Computed values

When tetragonal CsHgBr2Cl (P4/mmm) is calculated with r2SCAN+rVV10, the shear modulus is 13 GPa and the Young's modulus is 34 GPa.